Calculated properties

When Ag2Hg2Sc2TeS5 (P1) is calculated with PBEsol, the lowest optical phonon frequency at Γ (imaginary shown as negative) is 22.34 cm-1.

When HgO (P3221) (+4.5% biaxial strain in the (11-20) plane) is calculated with SevenNet-0+D3(BJ) (machine-learned potential), the total energy per atom referenced to zero strain is 11.68 meV per atom and the mean in-plane stress (negative in compression) is 2.294 GPa.

We ran revTPSS on Ag1 Co1 In1 Se3 (Cm, #8) (remark: not the ground state) and found that its magnetization M is 0.50 μB/atom.

We ran LDA on Cr1 F6 Ge1 In1 (P3, #143) and found that its ΔEf is -2.34 eV atom⁻¹.

We ran r2SCAN+rVV10 on In1 Pb1 Te1 (R-3m, #166) and found that its lowest optical phonon frequency at Γ (imaginary shown as negative) is 17.11 cm-1.

When Al3 Ga3 Mo2 Ni4 (I4/mmm, #139) is calculated with PBEsol, the volume per atom is 12.8 Å^3/atom.

We ran AM05 on CZTS (Cu2ZnSnS4) (P-42c, #112) and found that its computed E_gap is 0.25 eV.

We ran HSE06 on Mg1 Sc2 Zr1 (P4/mmm, #123) and found that its elastic constant C13 is 48.10 GPa, its elastic constant C33 is 75.30 GPa, its elastic constant C44 is 68.55 GPa, its Poisson's ratio νH in the Hill approximation is 0.239, its longitudinal wave velocity of the polycrystalline aggregate is 5.577 km/s and its transverse wave speed cT in a polycrystalline solid is 3.266 km/s.

We ran LDA on In1 Pd1 Sn1 (P42/mmc, #131) and found that its ΔEf is -0.43 eV atom⁻¹.

When In3 S2 Sb1 (Immm, #71) (at 0.5 GPa) is calculated with r²SCAN, the cell parameter a is 4.047 Å, the unit-cell edge length b is 5.833 Å, the unit-cell parameter c is 12.37 Å, the density is 6.032 g/cc, the nearest-neighbor distance averaged over all atoms is 2.774 Å and the mean distance d_avg of the 6 nearest atoms from the S site is 2.877 Å.

We ran PET-OMat-S (machine-learned potential) on As1 Ga4 In2 N4 Sb1 (C2, #5) and found that its volume per atom is 19.3 Å^3/atom.

We ran PBEsol on Al3 Co2 Cu1 (P4/mmm, #123) (lattice parameters set to AgCo2Al3 values) and found that its computed E_gap is 0.00 eV.